We ran LDA on CoMn3(0001) (P6_3/mmc, hexagonal) (slab thickness = 5.8 Å) (remark: doubtful) and found that its net magnetic moment is 0.8 μB/atom. When monoclinic NbCeO4(010) (slab thickness = 5.6 Å) is calculated with r²SCAN, the net magnetic moment is 0.2 μB/atom.